Task: estimate the HSE06+BSE result for Ag2 F6 Ga1 Li1 in Fm-3m (with the lattice vectors of K2LiGaF6).
Answer: binding energy Eb of the lowest-energy direct exciton 1.858 eV and BSE refractive index at 589 nm 1.674